[r2SCAN] Cu2Se5W (C2/m, no. 12): calculated band gap E_g = 0.00 eV
[r2SCAN+rVV10+SOC] AgBaBi2Cu (P4/nmm, no. 129): DOS near E_F (about ±0.2 eV) = 0.320 states/eV per atom
[r2SCAN] B4InPSb4 (I-4, no. 82): calculated band gap E_g = 0.88 eV
[MACE-MPA-0 (machine-learned potential)] In2Ir (Fm-3m, no. 225): longitudinal acoustic velocity (polycrystalline average) = 3.397 km/s, aggregate shear-wave velocity V_S = 1.409 km/s, θ_D from elastic constants = 169.7 K